First-principles data

* BBaBiO4 (Pnma): r2SCAN+rVV10 E_form -2.45 eV per atom
* hexagonal WSi2 (P6222): r2SCAN meta-GGA E_form -0.24 eV per atom; vs observed: WSi2 (C11 tetragonal, I4/mmm): formation enthalpy = -22 kcal/mol, or -0.318 eV/atom